DFT results

| compound | symmetry | method | average volume per atom [Å3/atom] |
|---|---|---|---|
| LuFe$_{4}$Sn | F-43m, cubic | r²SCAN | 15.7 |
| Li$_{2}$Fe$_{4}$MoO$_{8}$ | C2/m, monoclinic | r2SCAN+U | 10.3 |